* a-InGaZnO4 (low density, 5.53 g/cc), O atom (neighbours Ga at 1.85 Å (which has 4 O), Ga at 1.87 Å (4 O), In at 2.21 Å (5 O); 2.94 Å from the defect) at an O vacancy (charge 0; the missing O was bonded to 2 In and 1 Ga; nearest metals Ga at 1.8 Å, In at 1.8 Å, In at 2.7 Å, Ga at 2.9 Å and Zn at 3.3 Å), broadening of 1 eV, energy axis shifted so the ZnO peak matches experiment: LAK with a full core hole on r2SCAN geometries (remark: such values missed their lab check; a learned potential made the glass) oxygen K-edge photoabsorption onset (defined by σ reaching 0.25 Mb) 532.13 eV, center of mass of the O K-edge XAS spectrum between 528 and 548 eV 538.77 eV, O K-edge XAS peak position (1st of 4 peaks) 534.7 eV, energy of the 2nd of 4 peaks in the O K-edge XANES 539.0 eV, O K-edge absorption peak energy (3rd of 4 peaks) 542.3 eV, energy of the 4th of 4 peaks in the oxygen K-edge X-ray absorption spectrum 545.3 eV